DFT results

Task: estimate the DFT-LDA result for Al1 C1 Co2 Fe1 (P4/mmm) (+2% biaxial strain in the (100) plane).
Answer: theoretical band gap 0.00 eV